Task: estimate the PBE result for Hf3Zr2C2N3 (space group R3m) (-0.8% biaxial strain in the (0001) plane).
Answer: relative change in the (0001) interplanar spacing 0.507 %

Task: estimate the rev-vdW-DF2 result for CrSe2 (space group P-3m1) (-1.5% biaxial strain in the (0001) plane).
Answer: relative change in the (0001) interplanar spacing 1.650 %

Task: estimate the PBE result for Al6 In1 N8 Sc1 (space group R-3m) ((0001) in-plane biaxial strain of +2%).
Answer: relative change in the (0001) interplanar spacing -0.502 %

Q: What does PBEsol give for Al1 As1 In1 P1 (space group R3m) ((0001) in-plane biaxial strain of -1.5%)?
A: The relative change in the (0001) interplanar spacing is 0.893 %.

Task: estimate the PBEsol result for HfSiC2 (space group P63mc) (+0.8% biaxial strain in the (0001) plane).
Answer: relative change in the (0001) interplanar spacing -0.754 %

Task: estimate the r2SCAN result for breithauptite (NiSb) (space group P63/mmc) (+2% biaxial strain in the (0001) plane).
Answer: relative change in the (0001) interplanar spacing -1.688 %

Task: estimate the PBE result for In3 N7 Sc4 (space group R-3m) ((0001) in-plane biaxial strain of -1%).
Answer: relative change in the (0001) interplanar spacing 0.489 %

Q: What does PBE give for Gd1 O2 Y1 (space group R3m) ((0001) in-plane biaxial strain of +2%)?
A: The relative change in the (0001) interplanar spacing is -1.362 %.

Task: estimate the PBEsol result for Co1 Mn1 O6 Sn2 (space group R3) ((0001) in-plane biaxial strain of -3.6%).
Answer: relative change in the (0001) interplanar spacing 4.093 %

Q: What does PBE+D3(BJ) give for Bi1 Se4 Ta1 (space group P-6m2) ((0001) in-plane biaxial strain of -0.75%)?
A: The relative change in the (0001) interplanar spacing is 0.458 %.

Task: estimate the PBE result for N8 Si3 Zr3 (space group P-6) ((0001) in-plane biaxial strain of +0.8%).
Answer: relative change in the (0001) interplanar spacing -0.447 %

Task: estimate the r2SCAN result for Pd4 S5 Se3 (space group R3) ((0001) in-plane biaxial strain of -1.6%).
Answer: relative change in the (0001) interplanar spacing 1.699 %

Q: What does PBE give for Ni1 Se2 Zn1 (space group R-3m) ((0001) in-plane biaxial strain of -1.6%)?
A: The relative change in the (0001) interplanar spacing is 1.639 %.

Task: estimate the rev-vdW-DF2 result for Mo2STe3 (space group P3m1) (+2% biaxial strain in the (0001) plane).
Answer: relative change in the (0001) interplanar spacing -1.191 %

Q: What does PBEsol give for Cl1 Li4 P1 (space group R-3m) ((0001) in-plane biaxial strain of -1%)?
A: The relative change in the (0001) interplanar spacing is 0.434 %.

Task: estimate the PBE result for Al1 Ga1 In2 O6 (space group R3) ((0001) in-plane biaxial strain of +1.6%).
Answer: relative change in the (0001) interplanar spacing -1.267 %

Q: What does PBE give for ilmenite TiFeO3 ((0001) in-plane biaxial strain of -2.4%)?
A: The relative change in the (0001) interplanar spacing is 2.362 %.

Task: estimate the PBE result for InGaO3 (space group R32) (-0.75% biaxial strain in the (0001) plane).
Answer: relative change in the (0001) interplanar spacing 0.663 %

Q: What does PBE give for MgFeO3 (space group R-3) (+1% biaxial strain in the (0001) plane)?
A: The relative change in the (0001) interplanar spacing is -0.776 %.

Q: What does PBEsol give for ScCu2InO4 (space group P-3m1) (+2% biaxial strain in the (0001) plane)?
A: The relative change in the (0001) interplanar spacing is -1.184 %.

Task: estimate the PBEsol result for Zn2SSe (space group P3m1) (+1% biaxial strain in the (0001) plane).
Answer: relative change in the (0001) interplanar spacing -0.615 %

Q: What does r2SCAN give for Ge3 N8 Zr3 (space group R3) ((0001) in-plane biaxial strain of -1%)?
A: The relative change in the (0001) interplanar spacing is 0.416 %.

Q: What does PBEsol give for CuPt-ordered InGaAs2 (space group R3m) (+1.2% biaxial strain in the (0001) plane)?
A: The relative change in the (0001) interplanar spacing is -0.699 %.

Task: estimate the PBE result for Cu2 Mg1 O4 V1 (space group P-6m2) ((0001) in-plane biaxial strain of -1%) (remark: doubtful).
Answer: relative change in the (0001) interplanar spacing 1.179 %